Computed values

Q: What does PET-OMat-S (machine-learned potential) give for SbTlSe2 (R-3m)?
A: The E_form is -0.36 eV atom⁻¹.

Task: estimate the PBE result for AlB2P2As (P3m1).
Answer: volume per atom 15.4 A^3/atom

Q: What does PBE give for In5GaP6 (P31m)?
A: The E_form is -0.26 eV atom⁻¹.

Task: estimate the MACE-MPA-0 (machine-learned potential) result for RhCo (R-3m) (under an applied pressure of 4.5 GPa).
Answer: volume per atom 12.7 A^3/atom